[DFT (r2SCAN)] cubic Cs2YInF6 (space group Fm-3m): density = 4.41 g/cm³, energy above competing phases = 86 meV/atom, cohesive energy = 4.62 eV/atom
[r2SCAN+rVV10] hexagonal BaO (space group P6_3/mmc): density = 5.19 g/cm³, energy above competing phases = 69 meV/atom, cohesive energy = 5.30 eV/atom; vs experiment: BaO (Fm-3m): cohesive energy 5.15 eV per atom (from formation heats); BaO (halite type, Fm-3m): density 6.02 g/cm³
[DFT (r2SCAN)] monoclinic AlTiO3(OH) (space group Pm): density = 3.85 g/cm³, energy above competing phases = 38 meV/atom, cohesive energy = 5.95 eV/atom
[DFT (r2SCAN)] Cu20Ge19O30 (space group P2/m): density = 6.96 g/cm³, energy above competing phases = 104 meV/atom, cohesive energy = 4.51 eV/atom, states at Fermi level = 0.12 per eV per atom
[r2SCAN+rVV10] tetragonal RbPo2 (space group I4/mmm): density = 6.34 g/cm³, cohesive energy = 2.53 eV/atom, states at Fermi level = 0.32 per eV per atom
[DFT (r2SCAN)] tetragonal Mg2ThSiN4 (space group I-42m): density = 6.19 g/cm³, energy above competing phases = 112 meV/atom, cohesive energy = 5.45 eV/atom
[r2SCAN+rVV10] Cs2GeO3 (space group Cmcm): density = 4.91 g/cm³, energy above competing phases = 32 meV/atom, cohesive energy = 4.28 eV/atom
[r2SCAN+rVV10] triclinic SrTiCl6 (space group P-1): density = 2.70 g/cm³, energy above competing phases = 37 meV/atom, cohesive energy = 4.09 eV/atom